DFT results

A neutral Ti vacancy (VTi) in hexagonal Ti2Ge (space group P63/mmc, hexagonal) was studied in r2SCAN, where its change of the net moment by a vacancy equals 0.19 μB. Within r2SCAN+rVV10, a neutral In vacancy in InGaAs2 (space group Pna21) is found to have a change of the net moment by a vacancy of 0.00 μB. A neutral Co vacancy in Y2Co3Si6 (space group P-3m1) was studied in r2SCAN, where its change of the net moment by a vacancy equals 0.00 μB. Within PBEsol, a neutral Pd vacancy (VPd) in rhombohedral Pt2PdLa (space group R-3m, rhombohedral) is found to have a change of the net moment by a vacancy of 0.00 μB. A neutral N vacancy (VN) in tetragonal GaCaN (space group P4/nmm, tetragonal) was studied in r2SCAN+rVV10, where its change of the net moment by a vacancy equals 0.00 μB. A neutral Te vacancy (VTe) in tetragonal Al2In2CsSb3Te2 (space group P-4m2, tetragonal) was studied in r2SCAN+rVV10, where its change of the net moment by a vacancy equals 0.00 μB. A neutral O vacancy (VO) in orthorhombic FeMn2O5 (space group Cmcm, orthorhombic) was studied in r2SCAN, where its change of the net moment by a vacancy equals 2 μB. Within r2SCAN, a neutral N vacancy in Zr5Nb3N8 (space group Im-3m) is found to have a change of the net moment by a vacancy of 0.00 μB. A neutral N vacancy in CsHf2N3 (space group P-3m1) was studied in r2SCAN, where its change of the net moment by a vacancy equals 0.00 μB. A neutral Cd vacancy in Hg9Cd9Zn2Te4S16 (space group P2) was studied in r2SCAN+rVV10, where its change of the net moment by a vacancy equals 0.00 μB. Within r2SCAN, a neutral C vacancy (VC) in monoclinic Re2W5C7 (space group C2, monoclinic) is found to have a change of the net moment by a vacancy of 0.00 μB. Within r2SCAN, a neutral O vacancy (VO) in tetragonal Sc8SbO32As7 (space group I-42m, tetragonal) is found to have a change of the net moment by a vacancy of 0.00 μB. A neutral O vacancy (VO) in monoclinic ZrTeO5 (space group C2/c, monoclinic) was studied in r2SCAN, where its change of the net moment by a vacancy equals 0.00 μB. A neutral Ni vacancy (VNi) in rhombohedral Ni3Gd (space group R-3m, rhombohedral) was studied in r2SCAN, where its change of the net moment by a vacancy equals 1 μB. A neutral O vacancy (VO) in monoclinic W3Mg4TeO16 (space group P2, monoclinic) was studied in r2SCAN, where its change of the net moment by a vacancy equals 0.00 μB. Within r2SCAN, a neutral O vacancy (VO) in monoclinic TiAs2O7 (space group P21/c, monoclinic) is found to have a change of the net moment by a vacancy of 0.00 μB. A neutral O vacancy (VO) in triclinic W2Sb4O13 (space group P1, triclinic) was studied in r2SCAN+U, where its change of the net moment by a vacancy equals 0.00 μB. A neutral O vacancy (VO) in cubic Nb4In4Ba7KO24 (space group P-43m, cubic) was studied in r2SCAN, where its change of the net moment by a vacancy equals 0.00 μB. A neutral Ga vacancy (VGa) in trigonal GaInN2 (space group P3m1, trigonal) was studied in r2SCAN (remark: unsure), where its change of the net moment by a vacancy equals 0.00 μB. Within r2SCAN, a neutral Ba vacancy (VBa) in orthorhombic IrBaGe3 (space group Cmmm, orthorhombic) is found to have a change of the net moment by a vacancy of 0.00 μB. Within r2SCAN, a neutral Fe vacancy (VFe) in orthorhombic Al4RuFe (space group F222, orthorhombic) is found to have a change of the net moment by a vacancy of 1 μB. A neutral N vacancy (VN) in tetragonal Ti31RhMg8N40 (space group P4/m, tetragonal) was studied in r2SCAN, where its change of the net moment by a vacancy equals 0.00 μB. A neutral S vacancy (VS) in monoclinic Bi2Y4S9 (space group C2/m, monoclinic) was studied in HSE06+D3, where its change of the net moment by a vacancy equals 0.00 μB. Within r2SCAN, a neutral Co vacancy (VCo) in tetragonal SnRh4Co4Mn4Sb3 (space group P4mm, tetragonal) is found to have a change of the net moment by a vacancy of -2.94 μB. Within r2SCAN+rVV10, a neutral Bi vacancy (VBi) in rhombohedral BiSiS3 (space group R-3, rhombohedral) is found to have a change of the net moment by a vacancy of 0.00 μB. A neutral Te vacancy (VTe) in orthorhombic Ag2SiTe3 (space group Imm2, orthorhombic) was studied in r2SCAN+rVV10, where its change of the net moment by a vacancy equals 0.00 μB. A neutral Zn vacancy in Li16Zn8Al16Se39 (space group P1) was studied in r2SCAN+rVV10, where its change of the net moment by a vacancy equals 0.00 μB. A neutral O vacancy in Hg2Ta2O7 (space group Fd-3m) was studied in r2SCANh, where its change of the net moment by a vacancy equals 0.00 μB. A neutral Se vacancy (VSe) in orthorhombic Y3As2Se (space group Immm, orthorhombic) was studied in r2SCAN, where its change of the net moment by a vacancy equals 0.00 μB. Within r2SCAN, a neutral Ga vacancy (VGa) in tetragonal SnGaInZnN4 (space group P-421m, tetragonal) (remark: unsure) is found to have a change of the net moment by a vacancy of 0.00 μB. A neutral Y vacancy (VY) in monoclinic Ga7Co8Y9 (space group Pm, monoclinic) was studied in r2SCAN, where its change of the net moment by a vacancy equals 0.39 μB. A neutral Si vacancy (VSi) in α-Ta5Si3 (space group I4/mcm, tetragonal) was studied in r2SCAN, where its change of the net moment by a vacancy equals 0.00 μB.